## Al3 O14 Sb1 Si2 Sr3 in P321, #150
LDA results
effective mass of electrons: 0.47 m₀

## Ag1 Hg2 In1 Se4 in C2, #5
PBE0 results
remark: doubtful: it includes the strain energy of another functional's geometry
energy relative to the ordered I-42m structure: 3.549 meV atom⁻¹